Calculated properties

Crystal & Space group & Functional & Volume per atom [Å^3/atom] \\
\hline
Cr$_{8}$Pt & I4/mmm, No. 139 & r2SCAN & 11.9 \\
Mg3Al3Si2TaO14 & P321 & r2SCAN & 10.6 \\